Calculated properties

r²SCAN+rVV10 gives the reaction thiophene → C4H4S* (with its ring open) on clean (110) facet of W (lateral cell area: 1.13 nm²) (remark: the saddle may be that of another motion) a dTS(C–S) of the bond cleaved in the reaction of 1.85 angstrom, a lower bound on the magnitude of the imaginary vibrational frequency at the transition state of 63 cm-1 and a ZPE correction to the transition-state energy, relative to the separated reactants of -0.05 eV.